DFT results

MgGeO$_{3}$ ilmenite was studied in r2SCAN, of the electrons alone, at long wavelengths, where its refractive index equals 1.838 and its birefringence equals 0.081. When MgGeO3 (phase not stated) is measured, the refractive index is 1.759 (at 589 nm, greatest principal value).